At the r2SCAN meta-GGA level, Zn3In2O6 in R3m shows a nearest neighbours (Zn–O) of 1.94 Å and a nearest neighbours (In–O) of 1.97 Å. At the r2SCAN meta-GGA level, Ti5FeIr6 in Immm shows a nearest neighbours (Ti–Ir) of 2.57 Å and a nearest neighbours (Ti–Fe) of 2.71 Å. At the r2SCAN meta-GGA level, Ag7In2Ga2 in C2/m shows a nearest neighbours (Ga–Ga) of 2.52 Å, a nearest neighbours (Ag–Ga) of 2.59 Å, a nearest neighbours (Ag–Ag) of 2.78 Å and a nearest neighbours (Ag–In) of 2.90 Å. According to r2SCAN meta-GGA, CrNi2Cu in P4/mmm has a nearest neighbours (Ni–Cu) of 2.49 Å and a nearest neighbours (Cr–Ni) of 2.52 Å. According to r2SCAN meta-GGA, Mg6Ga2N in Fm-3m has a nearest neighbours (Mg–N) of 2.11 Å and a nearest neighbours (Mg–Ga) of 3.03 Å. At the r2SCAN meta-GGA level, Ni2Rh7 in P-31m shows a nearest neighbours (Ni–Rh) of 2.62 Å and a nearest neighbours (Rh–Rh) of 2.62 Å. According to r2SCAN+U+rVV10, MgMnInCl5 in C2/c has a nearest neighbours (Mn–Cl) of 2.37 Å, a nearest neighbours (Mg–Cl) of 2.43 Å and a nearest neighbours (In–Cl) of 2.99 Å. According to r2SCAN meta-GGA, CsRbGa2As2O7 in Imm2 has a nearest neighbours (As–O) of 1.76 Å, a nearest neighbours (Ga–O) of 1.81 Å, a nearest neighbours (Rb–O) of 2.86 Å and a nearest neighbours (Cs–O) of 3.19 Å. According to r2SCAN meta-GGA, AgZnAl2 in P2/m has a nearest neighbours (Ag–Al) of 2.72 Å and a nearest neighbours (Zn–Al) of 2.72 Å. At the r2SCAN meta-GGA level, Cu3In2(PO4)4 in P21/c shows a nearest neighbours (P–O) of 1.51 Å, a nearest neighbours (Cu–O) of 1.87 Å and a nearest neighbours (In–O) of 2.08 Å. According to r2SCAN+rVV10, C16H8F4N2S2 in P21/c has a nearest neighbours (C–H) of 1.08 Å, a nearest neighbours (C–F) of 1.33 Å, a nearest neighbours (C–N) of 1.33 Å, a nearest neighbours (C–C) of 1.38 Å and a nearest neighbours (C–S) of 1.75 Å. At the r2SCAN meta-GGA level, Ca7Sn6 in Pnma shows a nearest neighbours (Sn–Sn) of 2.87 Å and a nearest neighbours (Ca–Sn) of 3.12 Å.